1. H-covered Si(001)-2×1, with its top layer of Ge, reaction H* + H* → H2(g) (recombinative desorption; both atoms leave one Ge atom) with both atoms from the first of two neighbouring top atoms that aren't dimerised (GeH-H and GeH-H), 2.36 nm² simulation cell: r2SCAN+rVV10 (remark: this method missed its lab check on barriers) activation barrier 1.67 eV, reverse barrier (from the adsorbed products) 0.51 eV
2. clean silicon (100) surface with p(2×2) ordering of buckled dimers, reaction Ge2H6 → GeH2(GeH3)* + H*, 1.18 nm² periodic slab model: HSE06-D3(BJ)//r2SCAN+rVV10 (remark: r2SCAN+rVV10 missed its lab check on barriers; a lower path may exist) activation barrier (from the adsorbed state) 0.28 eV, transition-state energy (relative to the separated reactants) -0.64 eV
3. hydroxylated (101) face of α-cristobalite (SiO$_2$) bearing 4.9 Q³ silanols per nm², etch step (*O)3SiF + CF2(g) → (*O)2SiF-CF2-*O (CF2 inserting into the Si-O back bond), lateral cell size: 1.63 nm²: HSE06-D3(BJ)//r2SCAN+rVV10 (remark: r2SCAN+rVV10 missed its lab check on barriers) activation barrier (from the adsorbed state) 0.82 eV, transition-state energy (relative to the separated reactants) 0.42 eV, reverse barrier 1.21 eV
4. amorphous Al$_2$O$_3$ surface with 7.2 F atoms per nm², reaction F* + HfCl4 → Cl* + HfFCl3, 1.11 nm² periodic slab model: optB88-vdW//r2SCAN+rVV10 (remark: r2SCAN+rVV10 missed its lab check on barriers; a higher saddle may lie on the way; a lower path may exist; includes a rearrangement of the surface; one patch of a glass that a learned potential made; other bonds change too; the saddle may be that of another motion; the slab has a lower form) activation barrier (from the adsorbed state) 0.70 eV
5. H-terminated InN(0001) apart from the reaction site, reaction NH3(g) + CH3* → NH2* + CH4(g) (exchange with a surface group; the molecule's H atom bonds to the surface group's C atom, and the rest of the molecule stays on the surface) at a surface In atom, H-covered to 0.75 monolayer, next to an H-covered In, 1.30 nm² periodic surface cell: ωB97M-V//r2SCAN+rVV10 (remark: not checked against measurements) activation barrier (from the adsorbed state) 1.60 eV, transition-state energy (relative to the separated reactants) -0.08 eV, reverse barrier (from the adsorbed products) 1.13 eV
6. pristine C54-TiSi$_2$(001), reaction HfCp(NMe2)3 → Hf(C5H5)(NMe2)2* + NMe2* (HfCp(NMe2)3 = (cyclopentadienyl)tris(dimethylamido)hafnium), 1.57 nm² periodic slab model: r2SCAN+rVV10 (remark: this method missed its lab check on barriers; a higher saddle may lie on the way; other bonds change too; the adsorbed molecule has a nearly broken bond; the slab has a lower form) activation barrier (from the adsorbed state) 0.02 eV
7. clean Mo(110) surface, reaction [CHO2]* + MoCl5 → Cl* + [CHO2]MoCl4* at a full inhibitor layer of HCOOH (bound by HCOOH → CHO2* + ½ H2; 7.2 per nm²), 1.54 nm² periodic slab model: rev-vdW-DF2//r2SCAN+rVV10 (remark: not checked against measurements; from a constrained structure, not a true saddle; the adsorbed precursor is ionized, so this holds only at about one per cell; the constraint may raise the top) activation barrier (from the adsorbed state) 1.08 eV
8. H-covered AlN(0001) surface, reaction Al(CH3)3(g) + H* → Al(CH3)2* + CH4(g) (exchange with a surface group; the molecule's C atom bonds to the surface group's H atom, and the rest of the molecule stays on the surface) at a surface Al atom, 0.75 ML H coverage, 1.00 nm² surface cell: rev-vdW-DF2//r2SCAN+rVV10 (remark: not checked against measurements; other bonds change too) activation barrier (from the start of the path) 1.92 eV, transition-state energy (relative to the separated reactants) 0.08 eV, reverse barrier (from the adsorbed products) 1.94 eV